Computed values

Q: What does PBE0-D3(BJ)//ωB97X-D3(BJ) give for the gas-phase ion-pair formation e⁻ + SiH3(nPr) → SiH3⁻ + nPr⁺ (rearranged) + e⁻ (remark: not checked against measurements)?
A: The thermochemical threshold energy at 0 K is 9.33 eV.

Q: What does r2SCAN-D4//ωB97X-D3(BJ) give for the gas-phase ion-pair formation e⁻ + MoOCl(OiPr) → MoCl(OiPr)⁺ + O⁻ + e⁻ (remark: not checked against measurements)?
A: The thermochemical threshold energy at 0 K is 12.45 eV.

Q: What does CCSD(T)//ωB97X-D3(BJ) give for e + MoO2ClI → Cl + MoO2I+ + 2e (dissociative ionization, gas phase) (remark: not checked against measurements; some of this molecule's thresholds have a large triples correction)?
A: The thermochemical threshold energy at 0 K is 13.11 eV.

Q: What does PBE0-D3(BJ)//ωB97X-D3(BJ) give for the gas-phase dissociative electron attachment e⁻ + SiH2(NEtMe) → SiH2 + NEtMe⁻ (remark: not checked against measurements)?
A: The thermochemical threshold energy at 0 K is 2.54 eV.

Q: What does ωB97M-V//ωB97X-D3(BJ) give for the gas-phase dissociative electron attachment e⁻ + TaOF → TaF⁻ + O (remark: not checked against measurements; spin-contaminated)?
A: The thermochemical threshold energy at 0 K is 7.12 eV.

Q: What does PBE0-D3(BJ)//ωB97X-D3(BJ) give for the reaction CFBr2(g) + e⁻ → CFBr(g) + Br⁻(g) (remark: not checked against measurements)?
A: The thermochemical threshold energy at 0 K is -1.08 eV.

Task: estimate the CCSD(T)//ωB97X-D3(BJ) result for the gas-phase dissociative ionization e⁻ + SnMe2(SiH3) → SnMe2⁺ + SiH3 + 2 e⁻ (remark: not checked against measurements).
Answer: thermochemical threshold energy at 0 K 9.37 eV

Task: estimate the PBE0-D3(BJ)//ωB97X-D3(BJ) result for the ionizing electron–molecule collision e + Co(NO) → NO + Co⁺ + 2e in the gas phase (remark: not checked against measurements; a ground state's spin is unsure; lacks the spin-orbit correction).
Answer: thermochemical threshold energy at 0 K 8.99 eV

Q: What does ωB97M-V//ωB97X-D3(BJ) give for the appearance of F⁺ from gaseous SnFI under electron impact (co-products: SnI + 2 e⁻) (remark: not checked against measurements)?
A: The thermochemical threshold energy at 0 K is 22.37 eV.

Task: estimate the PBE0-D3(BJ)//ωB97X-D3(BJ) result for the gas-phase dissociative electron attachment e⁻ + SiMe2(OiPr) → SiMe2⁻ + OiPr (remark: not checked against measurements).
Answer: thermochemical threshold energy at 0 K 3.28 eV

Task: estimate the ωB97M-V//ωB97X-D3(BJ) result for the gas-phase ion-pair formation e⁻ + Pd(acac)2 → Pd(acac)⁺ + acac⁻ + e⁻ (acac: acetylacetonato) (remark: not checked against measurements).
Answer: thermochemical threshold energy at 0 K 8.26 eV

Q: What does PBE0-D3(BJ)//ωB97X-D3(BJ) give for the gas-phase dissociative ionization e⁻ + InMe2(NCO) → InMe2 + NCO⁺ + 2 e⁻ (remark: not checked against measurements)?
A: The thermochemical threshold energy at 0 K is 15.83 eV.

Task: estimate the B2GP-PLYP-D3(BJ)//ωB97X-D3(BJ) result for the gas-phase ion-pair formation e⁻ + AuMe3(PMe3) → AuMe3⁻ + PMe3⁺ + e⁻ (remark: not checked against measurements).
Answer: thermochemical threshold energy at 0 K 8.44 eV

Q: What does ωB97M-V//ωB97X-D3(BJ) give for the gas-phase dissociative ionization e⁻ + NHtBu → (CH3)2CNH⁺ + CH3 + 2 e⁻ (parent molecule: tert-butylaminyl radical) (remark: not checked against measurements)?
A: The thermochemical threshold energy at 0 K is 9.61 eV.

Task: estimate the r2SCAN-D4//ωB97X-D3(BJ) result for the gas-phase dissociative electron attachment e⁻ + ZrCp(OH) → ZrCp⁻ + OH (remark: not checked against measurements).
Answer: thermochemical threshold energy at 0 K 4.87 eV

Q: What does B2GP-PLYP-D3(BJ)//ωB97X-D3(BJ) give for the gas-phase dissociative ionization e⁻ + RuF3(OH) → RuF2(OH)⁺ + F + 2 e⁻ (remark: not checked against measurements; a ground state's spin is unsure)?
A: The thermochemical threshold energy at 0 K is 13.10 eV.